Task: estimate the r²SCAN+D3(BJ)-ATM result for an isolated sheet of Y2GeCl2.
Answer: ionization potential 4.43 eV

Q: What does r²SCAN give for Hf4NbC5 (I4/m, #87)?
A: The density of states within about 0.2 eV of the Fermi level is 0.181 states/eV per atom.

Q: What does r²SCAN give for Cd25Fe2S27 (Imm2, #44) (near configuration) (remark: doubtful: the reference from which the result counts may be unsound)?
A: The interaction energy of the pair (negative for attraction) is -0.250 eV.

Task: estimate the r²SCAN+D3(BJ) result for an isolated sheet of ytterbium oxybromide (P4/nmm, #129) (N = 2 layers).
Answer: work function 7.11 eV

Q: What does GGA-PBEsol give for the (10-10) surface of ScPd4Ga2Al (R-3m) (3.8 Å film)?
A: The density of states within about 0.2 eV of the Fermi level is 0.525 states/eV per atom.

Task: estimate the HSE result for an aluminum atom occupying a silicon lattice site (Al_{Si}) (site 3 of 5) in Sn6GeSi5 (Pm, #6) (1/10 substitution).
Answer: density of states within about 0.4 eV of the Fermi level 0.147 states/eV per atom

Q: What does HISS give for the (100) facet of Ag4Cu3 (I4mm, #107) (7.1 Å thick) (remark: doubtful)?
A: The density of states within about 0.2 eV of the Fermi level is 0.227 states/eV per atom.

Q: What does r²SCAN give for FeCo3B2 (Fmm2)?
A: The density is 8.053 g/cm³, the mean distance to the nearest neighbour is 2.115 Å, the lattice constant a is 4.141 Å, the lattice constant b is 7.201 Å, the lattice constant c is 7.033 Å and the mean distance from Fe to its 15 nearest neighbours is 2.468 Å.

Q: What does GGA-PBEsol give for the (001) facet of Pb8Te (I4/mmm, #139) (5.0 Å thick) (remark: doubtful)?
A: The density of states within about 0.2 eV of the Fermi level is 0.228 states/eV per atom.

Q: What does SOGGA11-X give for a beryllium atom occupying a magnesium lattice site (Be_{Mg}) in MgCd3SSe3 (Cm, #8) (1/4 substitution)?
A: The calculated widest gap near the Fermi level is 3.756 eV and the calculated gap between filled and empty levels is 3.756 eV.

Task: estimate the GGA-PBEsol result for a neutral vacant oxygen site (Vac_{O}) in YSiO (R-3m, #166) (relative to the pure elements, supercell of 24 atoms).
Answer: formation energy 6.07 eV

Q: What does PET-OMAD-S (machine-learned potential) give for Ge substituting for Ga (5-fold site) in SrAu2Ga2 (Cmme) (1 in 12)?
A: The substitution energy is 0.13 eV.

Q: What does HSEsol give for a neutral selenium-on-sulfur antisite defect (Se_{S}) (site 2 of 2) in a sheet of Sb2SSeTe (20-site supercell)?
A: The calculated widest gap near the Fermi level is 0.812 eV and the calculated gap between filled and empty levels is 0.812 eV.

Q: What does HSE give for Cu4Sn3Pb5 (P-43m, #215)?
A: The bulk modulus is 55 GPa.

Q: What does LDA give for palladium(II) sulfide (P63/mmc, #194)?
A: The calculated band gap is 0.00 eV.
In the lab, PdS (P42/m) shows a band gap of 1.6 eV (approximate, n-type).

Task: estimate the r²SCAN+D3(BJ) result for a neutral vacant scandium site (Vac_{Sc}) (next to 2 I and 4 S) in a sheet of Sc2S2BrI (36-site supercell).
Answer: net spin moment of the cell 1 μB and largest spin moment on one atom 0.161 μB

Q: What does GGA-PBEsol give for the (110) facet of ordered FeGe0.5Si0.5 (P4/mmm, #123) (9.9 Å thick)?
A: The surface energy is 1.61 J/m2.

Task: estimate the r²SCAN result for the (001) facet of IrPt8 (I4/mmm, #139) (7.8 Å thick).
Answer: mean distance to the nearest neighbour 2.708 Å, distance between the film's outermost nuclei 5.781 Å and shortest distance between two atoms 2.686 Å

Task: estimate the r²SCAN result for a gold atom occupying a titanium lattice site (Au_{Ti}) in Ti2Rh (I4/mmm, #139) (1/18 substitution).
Answer: density of states within about 0.4 eV of the Fermi level 0.704 states/eV per atom

Task: estimate the MACE-MPA-0 (machine-learned potential) result for the (110) facet of CrMn2Co (P4/mmm, #123) (8.1 Å thick).
Answer: surface energy 2.16 J/m2

Task: estimate the GGA-PBEsol result for the (101) surface of Ti4SiBi2 (I4/mcm) (11.1 Å film).
Answer: surface energy 1.61 J/m2

Q: What does GGA-PBEsol give for a neutral vacant silicon site (Vac_{Si}) (site 1 of 4) in ordered Si0.5Sn0.5 (P3m1, #156) (32-site supercell)?
A: The calculated gap between filled and empty levels is 0.000 eV.

Task: estimate the WC result for the (110) facet of Sc3Ru2Ni (P4/mmm, #123) (9.0 Å thick).
Answer: density of states within about 0.2 eV of the Fermi level 0.783 states/eV per atom

Q: What does r²SCAN+rVV10 give for the (001) facet of SrPS4 (P-1, #2) (14.9 Å thick)?
A: The ionization potential is 6.16 eV.